F interface diffusion at the Cu(111) ∥ TaN(0001) CSL interface (WC-type TaN, N termination), matched at 4:3 surface cells, rotated by 30°, TaN strained by -0.6% and -0.6% / DFT-r2SCAN (remark: this method missed its lab check; an idealized interface; some host atoms leave their sites in the lowest form) / F interstitial migration barrier along [-101] 0.15 eV / F interstitial migration barrier along [1-21] 0.15 eV